Simulation summary

Crystal & Symmetry & System & Method & Remark & Result \\
\hline
Ca2NCl & P63/mmc & neutral N vacancy, 32-atom cell, from the pure elements & HSE & doubtful: it includes the strain energy of another functional's geometry & energy of formation 4.32 eV \\
hafnium rhodium antimonide (HfRh$_6$Sb) & P4/mmm & Cu atom occupying a Rh lattice site (Cu$_{Rh}$) (site 2 of 2), substituted fraction x = 1/24 & r²SCAN & - & density of states within about 0.4 eV of the Fermi energy 0.701 states/eV per atom \\